Calculated properties

- tetragonal Co2CrNbSb2 [#122]: DFT-PBE largest atom-resolved magnetic moment 3.02 Bohr magnetons, magnetization 0.34 T, absolute spin polarisation at the Fermi level 100 %, energy by which FM order is favored over the best competing order 74.5 meV per magnetic atom
- CdCl2-type nickelous chloride: r2SCAN+U+rVV10 largest atom-resolved magnetic moment 1.67 Bohr magnetons, magnetization 0.00 T, energy by which FM order is favored over the best competing order -1 meV per magnetic atom [experiment: ordered moment 2.11 μB (CdCl2 type, for Ni)]
- HfVF6 [Fm-3m]: DFT-HSE06 largest atom-resolved magnetic moment 2.29 Bohr magnetons, magnetization 0.00 T, energy by which FM order is favored over the best competing order -1 meV per magnetic atom
- orthorhombic IrTiRb2O6 [#36]: DFT-r2SCAN largest atom-resolved magnetic moment 0.96 Bohr magnetons, magnetization 0.00 T, energy by which FM order is favored over the best competing order -63 meV per magnetic atom
- hexagonal AlCo3U2 [#194]: DFT-r2SCAN largest atom-resolved magnetic moment 1.21 Bohr magnetons, magnetization 0.00 T, absolute spin polarisation at the Fermi level 0.0 %, energy by which FM order is favored over the best competing order -9 meV per magnetic atom
- rhombohedral Cr2Cs3H3F6 [#160]: r2SCAN+rVV10 largest atom-resolved magnetic moment 2.17 Bohr magnetons, magnetization 0.00 T, energy by which FM order is favored over the best competing order -177 meV per magnetic atom
- monoclinic MnLiS2 [#12]: DFT-r2SCAN largest atom-resolved magnetic moment 3.62 Bohr magnetons, magnetization 0.00 T, energy by which FM order is favored over the best competing order -62 meV per magnetic atom
- tetragonal FePb2O3Br [#129]: r2SCAN+U+rVV10 largest atom-resolved magnetic moment 3.80 Bohr magnetons, magnetization 0.00 T, energy by which FM order is favored over the best competing order -173.4 meV per magnetic atom
- rhombohedral Al6PtGd2Si4 [#166]: DFT-PBE largest atom-resolved magnetic moment 6.93 Bohr magnetons, magnetization 0.00 T, absolute spin polarisation at the Fermi level 0.0 %, energy by which FM order is favored over the best competing order -1 meV per magnetic atom
- Lu2MnO4 [Fd-3m]: r2SCAN+U largest atom-resolved magnetic moment 4.19 Bohr magnetons, magnetization 0.00 T, energy by which FM order is favored over the best competing order -3 meV per magnetic atom
- monoclinic MnBeSiO4 [#7]: r2SCAN+U largest atom-resolved magnetic moment 4.13 Bohr magnetons, magnetization 0.00 T, energy by which FM order is favored over the best competing order -7.3 meV per magnetic atom
- TiVMo2O6 [R3]: r2SCAN+U+rVV10 largest atom-resolved magnetic moment 2.00 Bohr magnetons, magnetization 0.00 T, energy by which FM order is favored over the best competing order -255.6 meV per magnetic atom
- orthorhombic MnKCs2O4 [#31]: r2SCAN+U (remark: the magnetic order is undecided) largest atom-resolved magnetic moment 1.56 Bohr magnetons, magnetization 0.00 T, energy by which FM order is favored over the best competing order 0.0 meV per magnetic atom
- tetragonal Al7Pt2Mo [#139]: DFT-r2SCAN largest atom-resolved magnetic moment 0.79 Bohr magnetons, magnetization 0.00 T, absolute spin polarisation at the Fermi level 0.0 %, energy by which FM order is favored over the best competing order -3 meV per magnetic atom
- K2RuTaO6 [P4/mmm]: DFT-r2SCAN largest atom-resolved magnetic moment 1.28 Bohr magnetons, magnetization 0.00 T, energy by which FM order is favored over the best competing order -277.7 meV per magnetic atom
- tetragonal AgBaF4 [#140]: r2SCAN+rVV10 largest atom-resolved magnetic moment 0.57 Bohr magnetons, magnetization 0.00 T, energy by which FM order is favored over the best competing order -2 meV per magnetic atom